Compound & Symmetry & Functional & Remark & Mixing energy relative to Ta$_{3}$Mn$_{3}$Sb$_{2}$ and Ta$_{3}$Hf$_{3}$Sb$_{2}$ in the Pmm2 structure [meV atom⁻¹] \\
\hline
Hf$_{2}$MnSb$_{2}$Ta$_{3}$ & No. 6 & r2SCAN & doubtful: it includes the strain energy of another functional's geometry & -27.39 \\